Computed values

We ran r²SCAN on neutral gallium on the manganese site in MnAu2Ga in Pmmm (32-atom cell, μ_i = μ_i(pure element)) and found that its formation energy is 0.79 eV.
We ran PET-MAD-S 1.6 (machine-learned potential) on a neutral F vacancy (site 1 of 2) in CsPd2F5 in C2/c (32-atom cell, from the pure elements) and found that its formation energy is 2.10 eV.
When neutral selenium on the sulfur site in Ba2Cu2SSe2 in C2/m (28-atom cell, μ_i = μ_i(pure element)) is calculated with PBEsol+D3(BJ) (remark: doubtful: it includes the strain energy of another functional's geometry), the formation energy is 0.65 eV.
When neutral manganese on the tin site in ZnMn2SnO6 in R3 (40-atom cell, μ_i = μ_i(pure element)) is calculated with GGA-PBEsol, the formation energy is -0.28 eV.
When a neutral cadmium monovacancy (site 2 of 4) in MgCd2S3 in Cm (36-atom cell, μ_i = μ_i(pure element)) is calculated with GGA-PBEsol, the formation energy is 4.29 eV.
We ran GGA-PBEsol on a neutral magnesium monovacancy in cesium magnesium tribromide in P63/mmc (30-atom cell, μ_i = μ_i(pure element)) and found that its formation energy is 6.51 eV.
When neutral scandium on the tellurium site in Sc10Ge3Te3 in P-62m (32-atom cell, μ_i = μ_i(pure element)) is calculated with r²SCAN, the formation energy is 3.46 eV.
When a neutral sulfur monovacancy in Hf4ZnN2S in P-6m2 (32-atom cell, μ_i = μ_i(pure element)) is calculated with PET-OMAD-S (machine-learned potential), the formation energy is 3.48 eV.
We ran LDA on a neutral niobium monovacancy in Nb2Pd9Sb in P4/mmm (24-atom cell, μ_i = μ_i(pure element)) (remark: doubtful: it includes the strain energy of another functional's geometry) and found that its formation energy is 2.29 eV.
We ran r2SCAN+rVV10+SOC on a neutral Ti vacancy (site 3 of 3) in Ti5MoZn4 in P4/mmm (40-atom cell, from the pure elements) (remark: doubtful: it includes the strain energy of another functional's geometry) and found that its formation energy is 3.54 eV.
We ran OFR2 on a neutral zinc monovacancy (site 2 of 3) in ordered Hg0.25Zn0.75S0.75Te0.25 in R3m (32-atom cell, μ_i = μ_i(pure element)) (remark: doubtful: it includes the strain energy of another functional's geometry) and found that its formation energy is 1.55 eV.
We ran PET-OMAD-S (machine-learned potential) on a neutral platinum monovacancy (next to 2 Pd, 8 Pt and 2 Ru) in RuPt6Pd in P4/mmm (32-atom cell, μ_i = μ_i(pure element)) and found that its formation energy is 1.45 eV.